First-principles data

According to GGA-PBEsol, Pt2CuIn4 (10-11) (space group R-3m, no. 166) (thickness t = 7.4 Å) has a work function of 4.15 eV. At the MVS level, the (001) surface of ZrB12 (space group Fm-3m) (11.0 Å film) shows a work function of 5.38 eV. According to HSE, the (101) surface of Sc4ZrNi5 (space group P4/mmm) (6.1 Å film) has a work function of 3.80 eV. According to HSE12, the (100) surface of TiAgAl2 (space group I-4m2) (7.8 Å film) has a work function of 4.17 eV. According to optB88-vdW, LaFe2C2 (010) (space group Fddd, no. 70) (thickness t = 8.5 Å) has a work function of 3.01 eV. According to HSE, Y4SiAs2Se (100) (space group I-4m2, no. 119) (thickness t = 14.3 Å) has a work function of 3.91 eV. At the GGA-PBEsol level, TaTi2C3 (10-10) (space group P-3m1, no. 164) (thickness t = 10.7 Å) shows a work function of 4.06 eV. According to GGA-PBEsol, Fe3B2 (101) (space group P4/mbm, no. 127) (thickness t = 7.5 Å) has a work function of 4.63 eV. At the HISS level, ScRhCuAl (110) (space group F-43m, no. 216) (thickness t = 13.1 Å) shows a work function of 3.96 eV. According to r²SCAN, La2AgSn2 (100) (space group P4/mbm, no. 127) (thickness t = 11.4 Å) has a work function of 2.70 eV. According to GGA-PBEsol, VRu3 (111) (space group Pm-3m, no. 221) (thickness t = 8.7 Å) has a work function of 4.85 eV. At the HSEsol level, MnCuGa (11-20) (space group P-6m2, no. 187) (thickness t = 8.1 Å) (remark: doubtful) shows a work function of 4.62 eV. At the GGA-PBEsol level, Sc2HfB6 (10-10) (space group P6/mmm, no. 191) (thickness t = 4.7 Å) shows a work function of 4.07 eV. According to LDA, the (001) surface of tetragonal YC2 (space group I4/mmm) (15.4 Å film) has a work function of 4.68 eV. At the r²SCAN level, W2MoCo3 (110) (space group Pmm2, no. 25) (thickness t = 8.5 Å) shows a work function of 4.93 eV. According to r²SCAN, NiSbO2 (110) (space group C2221, no. 20) (thickness t = 8.8 Å) has a work function of 3.63 eV. At the SCAN+rVV10 level, Y2PdAuAl4 (010) (space group Amm2, no. 38) (thickness t = 4.3 Å) shows a work function of 4.10 eV. At the GGA-PBEsol level, BaSrRu2O6 (100) (space group I-42m, no. 121) (thickness t = 11.1 Å) (remark: doubtful) shows a work function of 4.46 eV. At the GGA-PBEsol level, Fe2NiAs (100) (space group I4/mmm, no. 139) (thickness t = 3.5 Å) shows a work function of 4.39 eV. According to TM, Sn3Se4 (001) (space group C2/m, no. 12) (thickness t = 18.6 Å) has a work function of 4.94 eV. According to HSE, a (100) thin film of KAgF5 (approximately 13 Å thick, indexed in the ordered unit cell, with Br on the outermost F sites) has a work function of 8.01 eV. At the r²SCAN level, Pd3Ni3Ge2Si (10-10) (space group P-62m, no. 189) (thickness t = 5.4 Å) shows a work function of 4.64 eV. According to TM, a (001) film of Ba2LaO3 (about 12 Å thick (on the ordered crystal's own axes), with Ca for the outermost Ba) has a work function of 2.78 eV. According to vdW-DF-cx, Pd4Ni (101) (space group I4/mmm, no. 139) (thickness t = 8.1 Å) has a work function of 4.73 eV.